Computed values

| Crystal | Symmetry | Case | Theory | Remark | Result |
|---|---|---|---|---|---|
| RhAl (rhodium aluminide) | #221 | Co on Rh's site at the antiphase boundary on (110), shift vector 1/2[1-11], laterally offset from the ideal fault structure | r²SCAN | - | magnetic moment of the cobalt atom on the lattice site closest to the fault 1.08 Bohr magnetons; magnetic moment of Co far from the fault 1.12 Bohr magnetons |
| bare (0001) face of beta-Si<sub>3</sub>N<sub>4</sub> | - | C atom (bonded to 3 H and Al) of intact adsorbed AlMe2(OiPr), coverage = 0.67/nm2 | HSE06 ΔSCF on r2SCAN+rVV10 geometries | not checked against measurements; the surface is metastable, as it has a lower form; at best metastable, as a reacted form is lower | core-level C 1s binding-energy shift (relative to C bonded to 3 H and Al in gaseous AlMe2(OiPr), 1.95 Å from its heavy neighbour) 0.67 eV |
| heavily selenium-doped AlP (F-43m, 1.5×10²¹ dopant atoms/cm³ on 6.25% of the phosphorus sites) | - | non-SOC calculation, ordered array of neutral impurities, host at its undoped r2SCAN lattice constants | HSE06 on r2SCAN geometries | not checked against measurements | ratio of free-electron concentration to dopant concentration 1; calculated E<sub>g</sub> (undoped host) 2.284 eV |
| α-AlF3(01-12) at its sixfold site | - | reaction Al* + 3 F* + 2 Hhfac(g) → Al vacancy + AlF(hfac)2(g) + 2 HF(g) at a top Al atom (originally bonded to 6 F), 1.92 nm² cell | rev-vdW-DF2//r2SCAN+rVV10 | r2SCAN+rVV10 missed its lab check on which materials etch | total reaction energy per atom removed 3.98 eV |
| hydroxylated monoclinic HfO2(-111), with 2.3 terminal OH, 2.3 bridging OH and 2.3 H2O per nm² | - | Hf atom (bonded to 4 N, and to O of the surface) of intact adsorbed Hf(NEtMe)4, coverage 0.76 per nm² | PBEsol ΔSCF on r2SCAN+rVV10 geometries | its lab check passed, but had no case like this; its calibration, in a metal, may not carry over; at best metastable, as a reacted form is lower; a bond of the surface opens; less sure for a transition metal in a compound | Hf 4f7/2 core ionization energy (relative to the vacuum level of the surface with no adsorbate, calibrated using one experimental peak) 19.84 eV |
| HF<sub>2</sub>⁻-induced splitting of the Zr–N bond in the oxidized zirconium nitride surface model Zr(OH)<sub>3</sub>-NHZr(OH)<sub>3</sub> under aqueous conditions | - | with 3 extra explicit water molecules and 1 M etchant, route where the new group first attaches to the metal | ωB97M-V/C-PCM//B3LYP-D4 | this method missed its lab check; the metal has fewer neighbors than in many solids, so may react far more easily than its film; the metal may hold too few waters; ωB97M-V's barriers on metals are below measured ones; forms with a further bridge, which can be much lower, were left out | activation free energy at 25 °C (largest rise from the reactants or any earlier minimum) 76.3 kJ/mol; log10 of the reaction rate per bond in 1/s from the Eyring equation at 25 °C with 1 M etchant -0.6 |
| initially bare Ag(111), after adsorbing 4.6 N per nm² | - | reaction 1/2 N2(g) → N(surface), 0.86 nm² cell | rev-vdW-DF2//r2SCAN+rVV10 | r2SCAN+rVV10 missed its lab check; a rebuilt layer, which a real surface needn't reach | mean ΔE<sub>rxn</sub> from zero up to this coverage 2.65 eV; average reaction energy from 3.5 per nm² to this coverage 2.43 eV |
| stepped Cu(100) surface with a single Mg adatom at a close-packed step | - | - | PBEsol | the same calculation in r2SCAN+rVV10 missed its lab check on barriers | hop barrier on the terrace at the top of the step 0.302 eV; activation energy for adatom hopping along the foot of the step 0.199 eV; E<sub>a</sub> for step descent by hopping (initial state at the upper step edge) 0.553 eV; step-edge (Ehrlich–Schwoebel) barrier for interlayer hopping, descent saddle minus terrace saddle 0.382 eV; energy barrier for an adatom at the upper step edge to descend by exchange with a step-edge atom 0.651 eV; ES barrier for descent by exchange, E<sub>saddle</sub>(step) − E<sub>saddle</sub>(terrace) 0.479 eV |
| gas-phase ligand exchange between ScBr<sub>3</sub> and SiH<sub>2</sub>Cl<sub>2</sub> to form ScHBr<sub>2</sub> and SiHBrCl<sub>2</sub> | - | - | r2SCAN-D4//ωB97X-D3(BJ) | not checked against measurements | enthalpy of the singlet transition state for step 1 of 2 relative to the separated reactants at 298 K 38.1 kJ/mol |
| outward hopping of atomic F at the Mo(100) facet | - | 1.3 F atoms/nm², from the lowest-energy site at a depth of 2.15–4.3 Å to the lowest-energy site within 2.15 Å below the surface | RPBE on rescaled rev-vdW-DF2 geometries | not checked against measurements | zero-point-exclusive overall barrier height 0.29 eV |
| a-InGaZnO (In:Ga:Zn = 1:1:2) | - | In atom (bonded to 6 O; 3.23 Å from the defect) at an O vacancy with one H 2.1 Å away (charge -1; as H on metal; the missing O was bonded to 1 Ga and 3 Zn; the metals nearest to the vacant site are Ga at 1.5 Å, Zn at 1.7 Å, Zn at 1.8 Å, Zn at 2.0 Å and Zn at 3.3 Å) | r²SCAN | such values missed their lab check, which had only other elements; a learned potential made the glass; it may ionize in a larger cell; metals trap two of the electrons, and in HSE06 such forms are almost never as stable as charge +1 | ¹¹⁵In NMR quadrupolar coupling parameter C_Q 127 MHz; EFG tensor asymmetry 0.84 |
| a-InGaZnO (In:Ga:Zn = 1:3:2) | - | Zn atom (bonded to 4 O; 3.34 Å from the defect) at an O vacancy (charge 0; the missing O was bonded to 2 In and 1 Ga; nearest metals In at 1.3 Å, In at 1.8 Å, Ga at 2.9 Å, Zn at 3.3 Å and Zn at 3.5 Å) | HSE06 on r2SCAN geometries | such values missed their lab check; a learned potential made the glass | ⁶⁷Zn quadrupole coupling C_Q (eQV_zz/h) 31.2 MHz |
| bilayer of α-In2Se3-type In2Te3 (fourfold side down) in AbBcA CaAbC stacking | - | stacking written from the bottom layer up, anion sites capitalized | optB86b-vdW | not checked against measurements; rough, as the gap is nearly or fully closed; a layer's own planes slip at some shifts, so it may keep its form only by symmetry; a layer's own planes begin to slip between the stable stackings; sensitive to the choice of valence shells | energy above the AbBcA BcCaB stacking 21.70 meV per unit cell |
| reaction ZrCp2Cl2* + Al(N(CH3)2)2* → ZrCp2Cl* + Al(N(CH3)2)2Cl* on Al-terminated D023-ZrAl3(110) | - | - | harmonic transition-state theory on optB88-vdW//rev-vdW-DF2 | the same calculation in rev-vdW-DF2 missed its lab check on barriers | 200 °C forward rate constant per site at unit coverages, log10(k/s⁻¹) 6.0; 300 °C forward rate constant per site at unit coverages, log10(k/s⁻¹) 6.9; 400 °C forward rate constant per site at unit coverages, log10(k/s⁻¹) 7.6; log10 of the site-normalized backward rate constant in s⁻¹ at unit coverages, 300 °C 2.3 |
| reaction of AlH(CH<sub>3</sub>)<sub>2</sub> with PH<sub>3</sub> to form AlH(CH<sub>3</sub>)(PH<sub>2</sub>) and CH<sub>4</sub> in the gas phase | - | - | PBE0-D3(BJ)//ωB97X-D3(BJ) | the same calculation in ωB97M-V missed its lab check on activation energies | ΔH‡(298 K) relative to separated reactants on the singlet surface 61.9 kJ/mol |
| a-InGaZnO (In:Ga:Zn = 1:4:1) | - | Ga atom (bonded to 4 O; 2.60 Å from the defect) at interstitial H (charge -1; as a hydroxyl; nearest metals Ga at 2.3 Å, Zn at 2.6 Å, Ga at 2.6 Å, In at 2.8 Å and Zn at 2.9 Å) | r²SCAN | such values missed their lab check; a learned potential made the glass; metals trap two of the electrons, and in HSE06 such forms are almost never as stable as charge +1; includes a lasting rearrangement of the glass | ⁷¹Ga quadrupolar coupling constant C_Q -20.1 MHz; EFG tensor asymmetry 0.43 |
| Au (gold) | - | Zr substitutional (ZrAu) | r²SCAN | the same calculation in PBEsol missed its lab check | relaxation volume 3.6 Å3; dE_f/dε for biaxial strain in the (111) plane, tension positive -19 meV/%; strain derivative of the defect formation energy under uniaxial tension along [100] -2 meV/% |
| alpha-quartz germanium dioxide | - | Ti atom occupying a Ge lattice site (TiGe), spin magnetic moments of 1 and 0 μB in charge states +1 and 0, respectively | HISS + one-dimensional multiphonon theory with HSE06 coupling | the same atoms are lower as another defect; the carrier changes its orbital on the way; from an extrapolated curve; such values missed their lab check badly, and real capture can be far faster | hole capture cross section by direct multiphonon emission at 300 K for the defect in charge state 0 7.8e-16 cm² |
| TiSi<sub>2</sub> (titanium disilicide) | #63 | B interstitial migration, pathway passes through substitutional B on the Si site, with the Si atom kicked out | RPBE on rescaled r2SCAN geometries | not checked against measurements; one hop wasn't confirmed by a DFT saddle, so a barrier may be higher; reaching this path from the most stable site may cost more | migration barrier for 3D diffusion without ZPE correction 1.56 eV; ZPE-corrected 3D migration barrier (ZPE from r2SCAN) 1.51 eV |
| amorphous SiO2 with 4.1 OH per nm² | - | reaction O-H* + O-B(OEt)2* → (O)2B(OEt)* + EtOH (later ligand exchange; following O-H* + B(OEt)3 → O-B(OEt)2* + EtOH; the grafted B is bonded to one O of the surface), 1.45 nm² cell | transition-state theory on HSE06-D3(BJ)//r2SCAN+rVV10 | r2SCAN+rVV10 missed its lab check on barriers; one patch of a glass that a learned potential made | common logarithm of the barrier-crossing rate coefficient in s⁻¹ at 100 °C -0.7; common logarithm of the barrier-crossing rate coefficient in s⁻¹ at 200 °C 1.8; common logarithm of the barrier-crossing rate coefficient in s⁻¹ at 300 °C 3.4; common logarithm of the barrier-crossing rate coefficient in s⁻¹ at 400 °C 4.6 |
| amorphous InGaZnO<sub>4</sub> (a-InGaZnO<sub>4</sub>) | - | In atom (bonded to 6 O; 3.20 Å from the defect) at an O vacancy with one H 2.7 Å away (charge -1; as H on metal; the missing O was bonded to 1 In and 3 Zn; the metals nearest to the vacant site are In at 1.4 Å, Zn at 2.2 Å, Zn at 2.4 Å, Zn at 3.0 Å and In at 3.2 Å) | LAK on r2SCAN geometries | such values missed their lab check, which had only other elements; a learned potential made the glass; metals trap two of the electrons, and in HSE06 such forms are almost never as stable as charge +1; includes a lasting rearrangement of the glass | ¹¹⁵In NMR quadrupolar coupling parameter C_Q -116 MHz |
| the reaction C2* → 2 C* on Al/Cu-terminated η2-CuAl(001) (axes b < c < a) | - | - | harmonic transition-state theory on RPBE//rev-vdW-DF2 | the surface itself rearranges | log10 of the forward rate coefficient in s⁻¹ at 200 °C -14.5; log10 of the forward rate coefficient in s⁻¹ at 300 °C -9.8; log10 of the forward rate coefficient in s⁻¹ at 400 °C -6.4; log10 of the site-normalized backward rate constant in s⁻¹ at unit coverages, 300 °C -3.5 |
| heavily Nb-doped α-Ga<sub>2</sub>O<sub>3</sub> (R-3c), [Nb] = 6.5×10²⁰ cm⁻³ (1.56% of Ga sites) | - | non-SOC calculation, ordered array of neutral impurities, host at its undoped r2SCAN lattice constants | LAK on r2SCAN geometries | not checked against measurements; one dopant per cell can't show mixed charge states; dopant states pin the Fermi level, so the carrier count is an estimate | ratio of free-electron concentration to dopant concentration 0.03 |
| amorphous In-Ga oxide (In:Ga = 1:1) | - | O atom (bonded to 3 Ga; 2.48 Å from the defect) at an O vacancy holding two H (charge +2; as one H on metal and a hydroxyl; the missing O was bonded to 2 In and 2 Ga; nearest metals Ga at 2.0 Å, In at 2.3 Å, Ga at 2.3 Å, In at 3.0 Å and In at 3.3 Å) | r²SCAN | such values missed their lab check; a learned potential made the glass | nuclear quadrupole coupling constant C_Q of ¹⁷O 5.89 MHz; EFG tensor asymmetry 0.21 |
| ordered Hf<sub>0.5</sub>Zr<sub>0.5</sub>O<sub>2</sub> | #7 | pair made of an Al atom occupying a Zr lattice site and a La atom occupying a Zr lattice site (AlZr–LaZr), polar orthorhombic phase, Hf and Zr in alternate (001) planes, charge -1, spin 1/2, about C1 symmetry, nucleus: O with 1 Al at 1.87 Å, 1 O at 2.09 Å, 1 Hf at 2.12 Å and 1 La at 2.46 Å, 2.09 Å from the atom with the most spin | r2SCAN on HSE06 geometries | this charge is never the stable one | quadrupolar coupling constant χ of oxygen-17 -6.39 MHz; net spin within the atom's Voronoi cell 0.431 electrons |
| non-crystalline Ga-Zn oxide of metal composition Ga:Zn = 1:5 | - | O atom (neighbours Ga at 1.84 Å (which has 4 O), Zn at 1.91 Å (3 O), Zn at 1.99 Å (4 O); 3.03 Å from the defect) at an O vacancy (charge +2; the missing O was bonded to 1 Ga and 3 Zn; nearest metals Zn at 2.3 Å, Zn at 2.4 Å, Zn at 2.5 Å, Ga at 3.1 Å and Zn at 3.4 Å), spectral broadening 1 eV, measured ZnO peak used as the energy calibration standard | r2SCAN with a full core hole | not checked against measurements; a learned potential made the glass; includes a lasting rearrangement of the glass | O K-edge absorption cross section at the 1st of 2 peaks 1.12 Mb; O K-edge absorption cross section at the 2nd of 2 peaks 0.47 Mb |
| reactant complex of the gas-phase oxidative addition Cu(hfac) + CH3CH2I → Cu(C2H5)(hfac)I | - | singlet; hfac: hexafluoroacetylacetonate | PW6B95-D3(BJ)//ωB97X-D3(BJ) | not checked against measurements | H<sub>rel</sub> (298 K, separated reactants as zero) -106.2 kJ/mol |
| hydroxylated α-Al<sub>2</sub>O<sub>3</sub>(0001), with 15.3 bridging OH per nm² | - | reaction O-H* + SiMe(OMe)3 → O-SiMe(OMe)2* + MeOH (first ligand exchange), 1.37 nm² surface cell | r2SCAN+rVV10 | - | post-step minus pre-step surface dipole moment per cell (outward positive, any released gas excluded) 0.13 e Å |
| Si(111), with one H on each top Si atom | - | etch step (*Si)3SiH + Br(g) → (*Si)3Si• + HBr(g) (Br• taking H), 1.15 nm² cell | HSE06-D3(BJ)//r2SCAN+rVV10 with a CCSD(T) cluster correction | this method missed its lab check on barriers; a barrierless path may exist; semilocal DFT tends to lower or remove radicals' barriers; the saddle may be that of another motion; without the halogen atom's spin-orbit coupling | transition state energy E<sub>TS</sub> referenced to the free reactants -0.50 eV |
| BPSG oxide with atomic ratios B/Si = 3/14 and P/Si = 2/14 (simulation cell Si<sub>28</sub>B<sub>6</sub>P<sub>4</sub>O<sub>75</sub>) | - | reaction Si-O + HBr → Si-Br + H-O of one molecule with one Si-O bond, for one representative 1.62 Å Si–O bond, attacked Si coordinated by 4 O, leaving O by 2 Si, Si–O–Si angle 142° | r2SCAN+rVV10 | not checked against measurements; the glass is a bond-switching model | initial-state energy (molecule next to the bond) referenced to the free gas and the bare glass -0.54 eV |
| IrSi (iridium monosilicide) | #62 | vacancy-mediated Ca diffusion, at a Si lattice site with a paired Si vacancy, cell axes ordered b < a < c | optB86b-vdW on r2SCAN geometries | not checked against measurements; may not be converged with the cell's size; the host rearranges differently round the pair and the lone vacancy | binding energy of the solute–vacancy pair (positive values mean binding) 1.73 eV |
| H<sub>3</sub>O⁺-assisted Si–O bond scission by HF in the gallium silicate cluster SiF<sub>3</sub>-OGa(OH)<sub>2</sub>(H<sub>2</sub>O) in water | - | associative mechanism, 3 additional explicit waters, preformed etchant complex at 1 mol/L | ωB97M-V/C-PCM//B3LYP-D4 | this method missed its lab check; includes the metal's uptake of water; the metal may hold too few waters; forms with a further bridge, which can be much lower, were left out | Gibbs free energy of the reactant complex relative to the separated reactants at 25 °C -56.1 kJ/mol; relative Gibbs energy of TS1 (Si-F formation, 25 °C, separated reactants taken as zero) -38.2 kJ/mol; free energy of intermediate 1 (adduct) at 25 °C with respect to the separated reactants -56.4 kJ/mol; ΔG(separated reactants → TS2) at 25 °C with 2 H transfers in TS2 -32.9 kJ/mol; G<sub>rel</sub> of intermediate 2 (adduct, 25 °C, reference: reactants at infinite separation) -47.3 kJ/mol; TS3 free energy relative to the reactants at infinite separation (Si-O bond-forming step with H transfer, T = 25 °C) -32.0 kJ/mol |